compound  case  theory  remark  result
amorphous InGaZnO4  Zn atom (bonded to 4 O; to 5 O without the defect; 2.56 Å from the defect) at an O vacancy holding one H (charge -1; as H on metal; the missing O was bonded to 1 In and 3 Zn; nearest metals Zn at 1.7 Å, Zn at 1.9 Å, Zn at 2.6 Å, In at 3.1 Å and Ga at 3.3 Å)  r2SCAN meta-GGA  such values missed their lab check; a learned potential made the glass; metals trap two of the electrons, and in HSE06 such forms are almost never as stable as charge +1; the sign means little, as η is near 1  QCC C_Q for Zn-67 -23.6 MHz; quadrupolar asymmetry parameter ηQ 0.91
amorphous multicomponent oxide with In, Ga and Zn cations in a mole ratio of 3:1:2  Zn atom (bonded to 4 O at 1.94 to 2.06 Å), quenched, defect-free, sample ID 7  HSE06 on r2SCAN geometries  such values missed their lab check; a learned potential made the glass  QCC C_Q for Zn-67 14.8 MHz